monoclinic Sn<sub>5</sub>ZnO<sub>6</sub> in Cm, no. 8 by MACE-MPA-0+D3(BJ) (machine-learned potential) → shear modulus (VRH average) 16.70 GPa, Young's modulus (Voigt–Reuss–Hill average) 44.70 GPa, ν (Hill average) 0.338
hexagonal ZnSiN<sub>2</sub> in P-6m2, no. 187 by PBE → shear modulus (VRH average) 54.74 GPa, Young's modulus (Voigt–Reuss–Hill average) 149.0 GPa, C11 239.4 GPa, C12 187.7 GPa, C13 136.2 GPa, C33 224.3 GPa